Compound  Space group  Functional  Remark  Result
Sr2DyMoO6  P21/c  HSE06  4f moments left out; the magnetic order is undecided  largest site-resolved magnetic moment 0.51 μB; saturation magnetisation μ_0M_s 0.08 T; E(lowest non-FM order) − E(FM) 0.0 meV per magnetic atom
Ba2Ta2O7  Cmcm  an optimally tuned hybrid with spin-orbit coupling  -  calculated electronic band gap 5.0 eV